First-principles data

When CdHgSTe (space group P3m1) (-1% biaxial strain in the (0001) plane) is calculated with DFT (PBEsol), the wavenumber of the lowest-lying optical phonon at the Brillouin zone centre (negative if imaginary) is 19.77 cm⁻¹.

When Al1 B1 P2 (space group R3m) is calculated with DFT-LDA, the wavenumber of the lowest-lying optical phonon at the Brillouin zone centre (negative if imaginary) is 131.1 cm⁻¹.

When a two-dimensional crystal of As1 Cd2 I1 (using the Cd2AsBr cell parameters) is calculated with DFT (PBE), the wavenumber of the lowest-lying optical phonon at the Brillouin zone centre (negative if imaginary) is 34.21 cm⁻¹.

We ran SevenNet-l3i5 (machine-learned potential) on Zr3Mo3GaSn (space group R3) and found that its wavenumber of the lowest-lying optical phonon at the Brillouin zone centre (negative if imaginary) is 106.4 cm⁻¹.

We ran SevenNet-0 (machine-learned potential) on ordered Ge0.375Si0.625 (space group Pmm2) (+3% (001) biaxial strain) and found that its wavenumber of the lowest-lying optical phonon at the Brillouin zone centre (negative if imaginary) is 95.32 cm⁻¹.

When gallium(III) nitride is calculated with MACE-MPA-0+D3(BJ) (machine-learned potential), the wavenumber of the lowest-lying optical phonon at the Brillouin zone centre (negative if imaginary) is 133.7 cm⁻¹.

Measurements on unstrained AlN (P63mc) find an electronic permittivity of 4.6 and a refractive index of 2.1. We ran DFT (PBEsol) on aluminum nitride (-1.2% uniaxial strain parallel to [0001]) and found that its wavenumber of the lowest-lying optical phonon at the Brillouin zone centre (negative if imaginary) is 239.0 cm⁻¹, its mean electronic dielectric constant ε∞ is 4.549, its orientationally averaged refractive index in the long-wavelength limit is 2.133 and its linear birefringence (e-ray index minus o-ray index) is 0.051.

When ScInN2 (space group Pmn21) (+2.4% uniaxial strain along [001], other dimensions held) is calculated with r2SCAN meta-GGA, the wavenumber of the lowest-lying optical phonon at the Brillouin zone centre (negative if imaginary) is 97.98 cm⁻¹, the mean electronic dielectric constant ε∞ is 6.427 and the orientationally averaged refractive index in the long-wavelength limit is 2.535.

When fluorite-type cobalt disilicide (-1.6% (110) biaxial strain) is calculated with DFT-LDA, the wavenumber of the lowest-lying optical phonon at the Brillouin zone centre (negative if imaginary) is 344.1 cm⁻¹.

We ran MACE-MPA-0+D3(BJ) (machine-learned potential) on Li2 Mg1 O7 Ta2 (space group I4/mmm) and found that its wavenumber of the lowest-lying optical phonon at the Brillouin zone centre (negative if imaginary) is -207.7 cm⁻¹.

We ran DFT (PBEsol) on In1 Na1 S2 (space group R-3m) and found that its wavenumber of the lowest-lying optical phonon at the Brillouin zone centre (negative if imaginary) is 123.1 cm⁻¹.

When Cd2 Ge1 O6 Ti1 (space group R3) is calculated with MACE-MPA-0 (machine-learned potential), the wavenumber of the lowest-lying optical phonon at the Brillouin zone centre (negative if imaginary) is 100.8 cm⁻¹.

We ran GFN1-xTB (tight binding) on ordered InP0.25As0.75 (space group Pmm2) (+1.2% (001) biaxial strain) and found that its wavenumber of the lowest-lying optical phonon at the Brillouin zone centre (negative if imaginary) is 17.86 cm⁻¹.

When Pb1 S1 Se1 Sn1 (space group Pm) is calculated with DFT-LDA, the wavenumber of the lowest-lying optical phonon at the Brillouin zone centre (negative if imaginary) is 29.13 cm⁻¹.

We ran DFT (PBEsol) on YScInN3 (space group I4mm) and found that its wavenumber of the lowest-lying optical phonon at the Brillouin zone centre (negative if imaginary) is 96.60 cm⁻¹.

Experiment gives unstrained Al2O3 (corundum, R-3c) a size of the birefringence of 0.008 (ruby and sapphire varieties). Experiment gives unstrained Al2O3 (phase not stated) an electronic permittivity of 3.13. Experiment gives unstrained Al2O3 (sapphire, R-3c) a refractive index of 1.76 (visible). We ran PBE+D3(BJ) on aluminum oxide (space group R-3) (+1% uniaxial strain parallel to [0001]) and found that its wavenumber of the lowest-lying optical phonon at the Brillouin zone centre (negative if imaginary) is 268.7 cm⁻¹, its mean electronic dielectric constant ε∞ is 3.147, its orientationally averaged refractive index in the long-wavelength limit is 1.774 and its linear birefringence (e-ray index minus o-ray index) is -0.037.